First-principles data

- gamma-tellurium dioxide, sulfur substituting for oxygen (S_O), Wyckoff site 4a, x = 0.17, y = 0.25, z = 0.22: r2SCAN with HSE06 band edges (remark: further charges may be stable) no. of unpaired e⁻ (charge +3) 1, no. of unpaired e⁻ (charge +2) 0.00, no. of unpaired e⁻ (charge 0) 0.00
- platinum digermanide in Pnnm, (010) slab, top layer Ge, then Pt: r2SCAN surface energy per unit area 1.18 J/m²
- F10RbSm3 in Fm-3m, (111) slab, top layer 3 F, then 3 F and RbSm3: r2SCAN (remark: 4f levels left out) isotropic part of the surface stress tensor (positive for tension) 1.7 N/m
- Br5Te4U in P-1, (011) slab, top layer Br, then U: r2SCAN+rVV10 on-site magnetic moment μ of the outermost U atoms 1.94 μ_B
- podlesnoite (BaC2Ca2F2O6), (111) slab, top layer O, then O and CaC, from the bulk band edges: r2SCAN electron affinity χ 0.84 eV
- B2BaHfO6 in R-3c, boron vacancy defect (Vac_B): r2SCAN with HSE06 band edges (remark: further charges may be stable) no. of unpaired e⁻ (charge +2) 1, no. of unpaired e⁻ (charge +1) 0.00, no. of unpaired e⁻ (charge -1) 0.00, no. of unpaired e⁻ (charge -2) 1, no. of unpaired e⁻ (charge -3) 0.00
- In4Sn3O12 in P1, O vacancy, site 1a at 0.57 0.1 0.46: HSE06 (remark: further charges may be stable) E(+/2+) - E_VBM 2.71 eV, E_CBM - E(+/2+) 0.04 eV, E(0/+) - E_VBM 2.75 eV, E_CBM - E(0/+) 0.00 eV
- EuMoO4F in P21/c, (100) surface, ending in O over half a plane of O, Mo, O and O, from the bulk band edges: HSE06 E_vac − E_VBM 10.25 eV
- Ga2PSb in I-42d, antimony vacancy defect (Vac_Sb), growth conditions giving the lowest defect formation energy: r2SCAN with HSE06 band edges (remark: further charges may be stable) ΔE_f(q = +3) with the Fermi energy at the VBM 2.24 eV, ΔE_f(q = +2) with the Fermi energy at the VBM 2.30 eV, ΔE_f(q = +1) with the Fermi energy at the VBM 2.20 eV, ΔE_f(q = 0) with the Fermi energy at the VBM 2.91 eV, ΔE_f(q = -1) with the Fermi energy at the VBM 3.53 eV, ΔE_f(q = -2) with the Fermi energy at the VBM 4.75 eV
- ZnInAsTe in R3m, Fe on Zn's site: r2SCAN+rVV10 with HSE06 band edges (remark: further charges may be stable) E(0/+) - E_VBM 0.28 eV, E_CBM - E(0/+) 0.74 eV
- L12 TiAl3 in Pm-3m, neutral Ti vacancy, Ti-rich: r2SCAN defect formation energy 1.17 eV
- Ga2S2Te in I41md, fluorine substituting for sulfur (F_S), growth conditions giving the lowest defect formation energy: r2SCAN+rVV10 with HSE06 band edges formation energy with the Fermi level at midgap 1.59 eV